Simulation summary

r²SCAN predicts that monoclinic NbTaGe$_4$ (space group C2/m) has a volume-normalised absorption cross-section of a small spherical particle in water over 400–700 nm of 9.2 μm²/μm³ and a volume-normalised absorption cross-section of a small spherical particle in water over 700–1350 nm of 4.4 μm²/μm³. r²SCAN gives tetragonal Zn$_4$Au$_3$Mn (space group I4/mmm) a volume-normalised absorption cross-section of a small spherical particle in water over 400–700 nm of 14 μm²/μm³ and a volume-normalised absorption cross-section of a small spherical particle in water over 700–1350 nm of 4.8 μm²/μm³. r²SCAN predicts that hexagonal Co$_6$Ge$_2$P (space group P-62m) has a volume-normalised absorption cross-section of a small spherical particle in water over 400–700 nm of 14 μm²/μm³ and a volume-normalised absorption cross-section of a small spherical particle in water over 700–1350 nm of 3.5 μm²/μm³. r²SCAN gives U2Co3Ge (space group P63/mmc) a volume-normalised absorption cross-section of a small spherical particle in water over 400–700 nm of 9.6 μm²/μm³ and a volume-normalised absorption cross-section of a small spherical particle in water over 700–1350 nm of 2.8 μm²/μm³.